## a-GaZnO (Ga:Zn = 2:1), O atom (neighbours Ga at 1.83 Å (which has 4 O), Ga at 1.91 Å (4 O), Zn at 1.93 Å (4 O)), sample 2, generated by quenching, no defect introduced
HSE06 ΔSCF on r2SCAN geometries results
remark: not checked against measurements; a learned potential made the glass
EB(O 1s) − ⟨EB(O 1s, defect-free film)⟩: -0.01 eV

## amorphous InGaZnO₄ quenched at 270 K/ps, O atom (of those within 4 Å) whose 1s level changes most at interstitial H (charge -1)
HSE06 ΔSCF on r2SCAN geometries results
remark: not checked against measurements; a learned potential made the glass; without the cell's charged background, about 0.2 eV higher per unit of positive charge; some sites aren't minima in HSE06; some sites include a lasting rearrangement of the glass; most sites probably have a lower form
average O 1s binding energy shift of 32 sites with respect to the O average in the defect-free film: -0.25 eV
minimum ΔEB(O 1s) over 32 sites, referenced to the mean for O in the defect-free film: -1.23 eV
O 1s core-level shift (CLS) from the mean O 1s BE of the defect-free film, maximum across 32 sites: 0.47 eV
O 1s core-level shift (CLS) from the mean O 1s binding energy of the defect-free film, averaged over the 3 sites with 1 Ga and 3 Zn nearest neighbours: 0.10 eV
O 1s core-level shift (CLS) from the mean O 1s binding energy of the defect-free film, averaged over the 6 sites with 2 In and 1 Ga nearest neighbours: -0.17 eV
O 1s core-level shift (CLS) from the mean O 1s binding energy of the defect-free film, averaged over the 3 sites with 1 In and 2 Ga nearest neighbours: -0.13 eV

## a-In–Ga–Zn–O with cation ratio In:Ga:Zn = 10:1:1, O atom (neighbours Ga at 1.88 Å (which has 4 O), In at 2.05 Å (5 O), Zn at 2.18 Å (5 O), In at 2.22 Å (6 O)), sample 4, generated by quenching, no defect introduced
HSE06 ΔSCF on r2SCAN geometries results
remark: not checked against measurements; a learned potential made the glass
EB(O 1s) − ⟨EB(O 1s, defect-free film)⟩: 0.16 eV

## bare CoSi₂(111) slab whose topmost trilayer is Si–Co–Si, O atom (bonded to C, and to Si of the surface) of intact adsorbed acetic acid, coverage 0.91 × 10¹⁴ cm⁻²
r2SCAN ΔSCF on r2SCAN+rVV10 geometries results
remark: not checked against measurements; at best metastable, as a reacted form is lower
O 1s binding energy shift relative to O bonded to C in gas-phase AcOH (work function of the adsorbate-free surface added): 0.23 eV
O 1s XPS shift due to initial-state effects, relative to C-bound O in AcOH vapor, after adding the work function of the surface without adsorbate: 3.35 eV
O 1s final-state shift (screening part only) vs. C-bonded O in AcOH(g), after adding the adsorbate-free surface work function: -3.12 eV

## Al2O3 on In-terminated InAs(001), O atom (bonded to 1 Al at 1.71 Å and 1 In at 2.01 Å with an angle of 140°; 0.1 Å into the InAs from the interface) in a stack
HSE06 ΔSCF results
remark: atoms' shifts narrowly missed their lab check; one small model of the interface; includes this model's interface dipole
O 1s binding energy shift relative to the average inside the amorphous Al₂O₃: -2.16 eV

## a-InZnO (In:Zn = 1:3), O atom (neighbours Zn at 1.94 Å (which has 4 O), Zn at 1.98 Å (4 O), Zn at 1.99 Å (5 O), Zn at 2.15 Å (4 O); 3.55 Å from the defect) at an O vacancy (charge 0; the missing O was bonded to 4 Zn; nearest metals Zn at 1.5 Å, Zn at 1.9 Å, Zn at 2.2 Å, Zn at 2.3 Å and Zn at 3.3 Å)
HSE06 ΔSCF on r2SCAN geometries results
remark: not checked against measurements; a learned potential made the glass; includes a lasting rearrangement of the glass
EB(O 1s) − ⟨EB(O 1s, defect-free film)⟩: -0.22 eV

## SiO2 on Si(110), O atom (bonded to 1 H at 0.99 Å and 2 Si at 1.74 to 1.75 Å; bonded to the added H; 3.5 Å into the amorphous SiO2 from the interface) at interstitial H (charge +1; 4.3 Å into the amorphous SiO2 from the interface) in a stack
HSE06 ΔSCF results
remark: atoms' shifts narrowly missed their lab check; one small model of the interface
O 1s core-level shift (CLS) referenced to the same atom in the defect-free cell: 3.91 eV

## alpha-Al₂O₃ (space group R-3c), pair made of H in an interstitial position and a C-on-Al substitution, charge 0, atom: O with 1 C at 1.45 Å and 3 Al at 1.92 to 2.23 Å, 1.4 Å from the defect
PBEsol ΔSCF on r2SCAN geometries results
remark: such values missed their lab check
O 1s core-electron binding energy shift (ΔCEBE) relative to the pristine lattice: 1.30 eV

## a-In–Ga–Zn–O with cation ratio In:Ga:Zn = 1:3:2, hydroxyl's O at an O vacancy holding two H (charge +2)
HSE06 ΔSCF on r2SCAN geometries results
remark: a learned potential made the glass; without the cell's charged background, about 0.2 eV higher per unit of positive charge; some sites include a lasting rearrangement of the glass
average O 1s binding energy shift of 6 sites with respect to the O average in the defect-free film: 1.68 eV
minimum ΔEB(O 1s) over 6 sites, referenced to the mean for O in the defect-free film: 1.03 eV
O 1s core-level shift (CLS) from the mean O 1s BE of the defect-free film, maximum across 6 sites: 2.38 eV

## α-quartz SiO₂, pair made of a S-on-O substitution and an Al-on-Si substitution, charge +1, atom: O with 1 Si at 1.73 Å, 1 S at 1.79 Å and 1 Al at 1.87 Å, 1.2 Å from the defect
r2SCAN ΔSCF results
remark: such values missed their lab check
O 1s core-electron binding energy shift (ΔCEBE) relative to the pristine lattice: 2.31 eV
O 1s BE shift due to initial-state effects, relative to the perfect lattice: 3.23 eV
core-hole screening component of the oxygen 1s XPS chemical shift vs. the defect-free crystal: -0.92 eV

## a-In–Ga–Zn–O with cation ratio In:Ga:Zn = 3:1:1, O atom (neighbours Zn at 1.86 Å (which has 3 O), Zn at 1.93 Å (4 O), Zn at 1.94 Å (4 O); 3.38 Å from the defect) at an O vacancy holding one H (charge -1; as H on metal; the missing O was bonded to 2 In and 1 Zn; nearest metals Ga at 1.1 Å, Zn at 1.8 Å, Zn at 2.0 Å, In at 3.3 Å and Zn at 3.4 Å)
LAK ΔSCF on r2SCAN geometries results
remark: not checked against measurements; a learned potential made the glass; it may ionize in a larger cell; metals trap two of the electrons, and in HSE06 such forms are almost never as stable as charge +1; without the cell's charged background, about 0.2 eV higher per unit of positive charge
EB(O 1s) − ⟨EB(O 1s, defect-free film)⟩: -0.60 eV

## zircon-type HfSiO₄, pair made of H in an interstitial position and H in an interstitial position, charge -2, atom: O with 1 Si at 1.73 Å and 2 Hf at 2.08 to 2.10 Å, 2.1 Å from the defect
PBEsol ΔSCF on r2SCAN geometries results
remark: such values missed their lab check
O 1s core-electron binding energy shift (ΔCEBE) relative to the pristine lattice: -1.61 eV

## clean (100) surface of germanium with p(2×2) ordering of buckled dimers, O atom (bonded to Mo, and to Ge of the surface) of intact adsorbed MoO2Cl2, coverage 0.78 × 10¹⁴ cm⁻²
r2SCAN ΔSCF on r2SCAN+rVV10 geometries results
remark: not checked against measurements; less sure, as electrons probably drifted into a level that the hole pulls down
O 1s core-level shift (CLS) from the line of O bound to Mo in gas-phase MoO₂Cl₂: -2.80 eV
O 1s BE shift due to final-state effects, referenced to O bound to Mo in MoO₂Cl₂ vapor: -2.60 eV

## a-InGaO (In:Ga = 3:1), O atom (neighbours Ga at 1.86 Å (which has 4 O), In at 2.09 Å (6 O), In at 2.15 Å (6 O); 3.41 Å from the defect) at an O vacancy (charge +2; the missing O was bonded to 3 In and 1 Ga; nearest metals In at 2.4 Å, In at 2.4 Å, In at 2.7 Å, Ga at 3.0 Å and Ga at 3.5 Å)
LAK ΔSCF on r2SCAN geometries results
remark: not checked against measurements; a learned potential made the glass; includes a lasting rearrangement of the glass; without the cell's charged background, about 0.2 eV higher per unit of positive charge
EB(O 1s) − ⟨EB(O 1s, defect-free film)⟩: -0.08 eV

## bare, unpassivated (10-10) AlN, O atom (bonded to H and C, and to Al of the surface) of intact adsorbed MeOH, coverage 1.08 × 10¹⁴ cm⁻²
HSE06 ΔSCF on r2SCAN+rVV10 geometries results
remark: not checked against measurements; at best metastable, as a reacted form is lower
O 1s core-level shift (CLS) with respect to O bonded to H and C in gas-phase MeOH: 0.78 eV

## HfO2/SiO2 on Si(001) (model 2), O atom (bonded to 2 Si at 1.61 to 1.72 Å with an angle of 159°; 1.7 Å from the defect's centre; 0.1 Å into the amorphous SiO2 from the Si/SiO2 interface at the channel's upper face) at a Si dangling bond (backed by two Si and one O) (charge -1; 0.2 Å into the Si from the Si/SiO2 interface at the channel's upper face) in a stack
r2SCAN ΔSCF on HSE06 geometries results
remark: atoms' shifts narrowly missed their lab check; one small model of the interface
ΔBE of O 1s (reference: mean line inside the a-SiO₂ on top of the channel, defect absent): -2.21 eV

## HfO2 on Ga-terminated GaAs(001), O atom (bonded to 2 Hf at 1.90 to 1.98 Å with an angle of 146°; 2.2 Å into the amorphous HfO2 from the interface) in a stack
r2SCAN ΔSCF on HSE06 geometries results
remark: atoms' shifts narrowly missed their lab check; one small model of the interface
O 1s binding energy shift relative to the average inside the amorphous HfO₂: -0.37 eV

## amorphous In-Ga-Zn oxide (In:Ga:Zn = 2:3:1), O atom (of a hydroxyl; neighbours Ga at 2.02 Å (which has 5 O), Ga at 2.06 Å (5 O), Zn at 2.06 Å (5 O); H at 0.985 Å; 0.98 Å from the defect) at interstitial H (charge +1; as a hydroxyl; nearest metals Ga at 2.6 Å, Zn at 2.6 Å, Ga at 2.6 Å, Ga at 2.9 Å and Ga at 3.3 Å)
LAK ΔSCF on r2SCAN geometries results
remark: a learned potential made the glass; without the cell's charged background, about 0.2 eV higher per unit of positive charge
EB(O 1s) − ⟨EB(O 1s, defect-free film)⟩: 1.65 eV

## amorphous HfO2 with 6.7 OH per nm², O atom (bonded to C, and to Hf of the surface) of intact adsorbed EtCOOH, coverage 0.84 per nm²
PBEsol ΔSCF on r2SCAN+rVV10 geometries results
remark: not checked against measurements; one small patch, and a learned potential made the glass
core-level O 1s binding-energy shift (relative to O bonded to C in gaseous EtCOOH): -0.85 eV

## amorphous In-Ga-Zn oxide (In:Ga:Zn = 1:1:2), O atom (neighbours Zn at 1.83 Å (which has 3 O), Ga at 1.85 Å (4 O), Zn at 1.95 Å (5 O); 3.45 Å from the defect) at an O vacancy holding one H (charge -1; as H on metal; the missing O was bonded to 1 Ga and 2 Zn; nearest metals Ga at 1.8 Å, Zn at 2.0 Å, Zn at 2.6 Å, Zn at 3.2 Å and Zn at 3.7 Å)
r2SCAN ΔSCF results
remark: not checked against measurements; a learned potential made the glass; it may ionize in a larger cell; metals trap two of the electrons, and in HSE06 such forms are almost never as stable as charge +1; includes a lasting rearrangement of the glass; without the cell's charged background, about 0.2 eV higher per unit of positive charge
EB(O 1s) − ⟨EB(O 1s, defect-free film)⟩: -0.06 eV

## Al₂O₃ on the cation-terminated In₀.₅Ga₀.₅As(001) surface, O atom (bonded to 1 Al at 1.77 Å and 1 Ga at 1.80 Å with an angle of 116°; 1.8 Å from the defect's centre; 0.1 Å into the amorphous Al2O3 from the interface) at a Ga dangling bond (backed by two As and one O) (charge +1; 0.9 Å into the In0.5Ga0.5As from the interface) in a stack
HSE06 ΔSCF results
remark: atoms' shifts narrowly missed their lab check; one small model of the interface; the alloy is an ordered stand-in
ΔEB(O 1s) referenced to the average line position inside the a-Al₂O₃ layer without the defect: -0.86 eV

## a-Al₂O₃/(-201) β-Ga₂O₃ heterostructure, O atom (bonded to 2 Al at 1.76 to 1.78 Å with an angle of 126°; 1.0 Å into the amorphous Al2O3 from the interface) in a stack
PBEsol ΔSCF on HSE06 geometries results
remark: atoms' shifts narrowly missed their lab check; one small model of the interface; the glass has partly ordered; includes this model's interface dipole
O 1s core-level shift (CLS) referenced to the mean binding energy within the β-phase Ga₂O₃: -0.20 eV
initial-state part of the O 1s shift (relative to the mean line inside the β-Ga2O3): -0.72 eV
final-state (screening) part of the O 1s shift (relative to the mean line inside the β-Ga2O3): 0.52 eV

## a-In–Ga–Zn–O with cation ratio In:Ga:Zn = 2:1:1, O atom (of those within 4 Å) whose 1s level changes most at an O vacancy holding two H (charge 0)
LAK ΔSCF on r2SCAN geometries results
remark: not checked against measurements; a learned potential made the glass; some sites include a lasting rearrangement of the glass
average O 1s binding energy shift of 6 sites with respect to the O average in the defect-free film: 0.07 eV
minimum ΔEB(O 1s) over 6 sites, referenced to the mean for O in the defect-free film: -0.54 eV
O 1s core-level shift (CLS) from the mean O 1s BE of the defect-free film, maximum across 6 sites: 0.63 eV
1σ scatter in ΔEB(O 1s) over 6 sites: 0.41 eV

## monoclinic HfO2(010) between Mo(110) electrodes, O atom (bonded to 4 Hf at 2.08 to 2.17 Å; 4.1 Å into the monoclinic HfO2(010) from the electrode's outer plane) in a stack
r2SCAN ΔSCF results
remark: atoms' shifts narrowly missed their lab check; one small model of the interface; the shift's zero is unsure by a few tenths of an eV
O 1s peak shift towards higher binding energy from the average position in monoclinic HfO₂(010) at 3 to 5.5 Å from the metal surface: 0.39 eV